First-principles data

Formula, Space group, Case, Theory, Remark, Result
c-Si, -, "indium–vacancy pair, total magnetization (μB): 0 for q = +1, 1 for q = 0", HISS, it has rearranged away from the named sites, mass-weighted lattice relaxation ΔQ between the +1 and 0 charge states 0.84 amu^½ Å; peak atomic displacement for the +1/0 charge-state pair 0.03 Å
baddeleyite-type HfO2, -, "magnesium substituting for hafnium, total magnetization (μB): 1 for q = +1, 0 for q = 0", DD-r²SCAN, the same atoms are lower as another defect, mass-weighted lattice relaxation ΔQ between the +1 and 0 charge states 2.91 amu^½ Å; peak atomic displacement for the +1/0 charge-state pair 0.20 Å
hexagonal GaN, -, "iridium interstitial defect, total magnetization (μB): 1 for q = +2, 0 for q = +1", DD-r²SCAN, one charge is never the lowest (negative U), mass-weighted lattice relaxation ΔQ between the +2 and +1 charge states 1.59 amu^½ Å; peak atomic displacement for the +2/+1 charge-state pair 0.12 Å
4H-SiC, -, "silicon vacancy defect, k-type Si site, M = 3 μB (q = -1), M = 2 μB (q = -2), metastable structure at q = -1", HSE, -, mass-weighted lattice relaxation ΔQ between the -1 and -2 charge states 0.72 amu^½ Å; peak atomic displacement for the -1/-2 charge-state pair 0.05 Å
alpha-quartz SiO2, "P3_221, No. 154", "phosphorus substituting for oxygen, total magnetization (μB): 2 for q = +1, 1 for q = 0", HSE, the spin is unsure, mass-weighted lattice relaxation ΔQ between the +1 and 0 charge states 2.85 amu^½ Å; peak atomic displacement for the +1/0 charge-state pair 0.24 Å
beta-Si3N4, P63/m, "interstitial Ag, net spin 1 μB at charge 0 and 0 μB at charge -1", HISS, -, mass-weighted lattice relaxation ΔQ between the 0 and -1 charge states 2.17 amu^½ Å; peak atomic displacement for the 0/-1 charge-state pair 0.26 Å
α-Al2O3, R-3c, "P on Al's site, net spin 0 μB at charge -2 and 1 μB at charge -3", HSE, one charge is never the lowest (negative U), mass-weighted lattice relaxation ΔQ between the -2 and -3 charge states 3.02 amu^½ Å; peak atomic displacement for the -2/-3 charge-state pair 0.36 Å
sinoite (Si2N2O), -, "silicon vacancy defect, total spin moment of 0 μB in the 0 charge state and 1 μB in the -1 charge state, with a metastable structure in the 0 charge state", HSE, one charge is never the lowest (negative U), mass-weighted lattice relaxation ΔQ between the 0 and -1 charge states 3.41 amu^½ Å; peak atomic displacement for the 0/-1 charge-state pair 0.26 Å